Computed values

amorphous oxide of In and Zn in the atomic ratio 1:1, O atom (neighbours Zn at 1.92 Å (which has 4 O), Zn at 2.07 Å (4 O), In at 2.11 Å (5 O), In at 2.43 Å (5 O); 2.37 Å from the defect) at interstitial H (charge -1; as H on metal; nearest metals In at 1.8 Å, In at 1.9 Å, Zn at 2.9 Å, Zn at 3.0 Å and Zn at 3.2 Å) | HSE06 on r2SCAN geometries (remark: such values missed their lab check; a learned potential made the glass; usually not the lowest form at this charge) | quadrupole coupling C_Q of ¹⁷O 5.16 MHz | field-gradient asymmetry η 0.70
amorphous oxide of Ga and Zn in the atomic ratio 1:5, O atom (bonded to 2 Ga and 1 Zn; 3.10 Å from the defect) at interstitial H (charge +1; as a hydroxyl; nearest metals Ga at 2.5 Å, Zn at 2.6 Å, Zn at 2.9 Å, Zn at 2.9 Å and Zn at 3.0 Å) | HSE06 on r2SCAN geometries (remark: such values missed their lab check; a learned potential made the glass) | quadrupole coupling C_Q of ¹⁷O 5.01 MHz
a-InGaZnO (In:Ga:Zn = 3:1:2), O atom (bonded to 1 In and 2 Zn; 3.50 Å from the defect) at an O vacancy (charge 0; the missing O was bonded to 3 In and 1 Ga; nearest metals In at 1.9 Å, In at 2.1 Å, In at 2.3 Å, Ga at 2.9 Å and Zn at 3.3 Å) | r2SCAN meta-GGA (remark: such values missed their lab check; a learned potential made the glass) | quadrupole coupling C_Q of ¹⁷O 4.31 MHz | field-gradient asymmetry η 0.56
amorphous oxide of In and Ga in the atomic ratio 1:2, O atom (neighbours Ga at 1.83 Å (which has 4 O), Ga at 1.85 Å (4 O), In at 2.53 Å (6 O); 2.79 Å from the defect) at an O vacancy (charge +2; the missing O was bonded to 1 In and 3 Ga; nearest metals Ga at 1.8 Å, Ga at 2.3 Å, In at 2.8 Å, Ga at 3.2 Å and Ga at 3.5 Å) | r2SCAN meta-GGA (remark: such values missed their lab check; a learned potential made the glass) | quadrupole coupling C_Q of ¹⁷O 5.00 MHz | field-gradient asymmetry η 0.39